paraelectric SbSI, +1.2% uniaxial strain along [010] by r2SCAN+D3(BJ) (remark: doubtful: the result may have an error that comes from the set-up or the analysis) => average electron effective mass 0.37 m_0
GeO2 (C2/c), +0.5% biaxial strain in the (001) plane by PBEsol+D3(BJ) => average electron effective mass 0.55 m_0
GaAlO3 (R3m), +2% biaxial strain in the (0001) plane, other dimensions held by TPSS => average electron effective mass 0.28 m_0
SnGeSi2O8 (Imm2) by GGA-PBEsol => average electron effective mass 0.31 m_0
SnPtS4 (P3m1) by rVV10 => average electron effective mass 0.55 m_0
Bi2Te3, two-dimensional structure by GLLB-SC => average electron effective mass 0.11 m_0
HfTi3O8 (Cm) by GGA-PBEsol => average electron effective mass 0.76 m_0
tetragonal CaTiO3 (I4/mcm), -3% uniaxial strain along [110], other dimensions held by GLLB-SC (remark: doubtful) => average electron effective mass 0.99 m_0
6H-SiC (P63mc) by GFN1-xTB (tight binding) => average electron effective mass 0.61 m_0; vs lab value: electron mass 0.69 m_e (6H)
LaBiAl2O6 (I-42m), -0.75% uniaxial strain along [100] by r²SCAN => average electron effective mass 0.31 m_0
TaSbO5 (Amm2) by RPBE => average electron effective mass 0.48 m_0
Ge4STeSe2 (Pm), -1.5% biaxial strain in the (001) plane, other dimensions held by GGA-PBE => average electron effective mass 0.25 m_0
ScGaAlN3 (I4mm), +3% uniaxial strain along [110], other dimensions held by GGA-PBE (remark: doubtful) => average electron effective mass 0.31 m_0
Ca2In2O5 (Ima2), +1% biaxial strain in the (001) plane by GGA-PBE => average electron effective mass 0.33 m_0
CsNaF2 (P4/mmm) by mBJ (remark: doubtful) => average electron effective mass 0.74 m_0
Ga2B2N3As (Pmm2) by rVV10 => average electron effective mass 0.35 m_0
InGa2AlO6 (R3), +2.25% shear strain between [0001] and [11-20] by GGA-PBEsol => average electron effective mass 0.24 m_0
Ga2Al3Sb5 (Imm2) by r²SCAN => average electron effective mass 0.17 m_0
GeSi4C5 (R3m) by WC => average electron effective mass 0.30 m_0
Mg3Hg3Zn2Se8 (Cmm2) by GGA-PBEsol => average electron effective mass 0.07 m_0
Cd3SSe2 (Cm), -1.5% uniaxial strain along [001], other dimensions held by r²SCAN => average electron effective mass 0.12 m_0
In2Ga3Al3N8 (Pm), +0.5% biaxial strain in the (100) plane by GGA-PBEsol => average electron effective mass 0.18 m_0
LiNbO3 (P21/c), +3% uniaxial strain along [010], other dimensions held by GGA-PBEsol (remark: doubtful) => average electron effective mass 5.23 m_0
Mo4SSe7 (P3m1) by PBE+D3(BJ) => average electron effective mass 0.59 m_0
Ba2HfZrO6 (P4/mmm) by revPBE => average electron effective mass 0.50 m_0
K4ZnP2 (C2221) by GGA-PBEsol => average electron effective mass 0.25 m_0
MgZn7O8 (Pm), -0.8% uniaxial strain along [010] by LDA => average electron effective mass 0.17 m_0
CdHgZn2S4 (P3m1) by LDA => average electron effective mass 0.11 m_0
beta-Ge3N4 (P63/m), +1% biaxial strain in the (0001) plane by GGA-PBE => average electron effective mass 0.22 m_0
Pb2HfTiO6 (I4mm), at 2.5 GPa by GGA-PBEsol (remark: doubtful) => average electron effective mass 0.83 m_0
InGa3N4 (Amm2) by GGA-PBE => average electron effective mass 0.09 m_0
SnSiO4 (P21), +2% biaxial strain in the (001) plane by GGA-PBE => average electron effective mass 0.63 m_0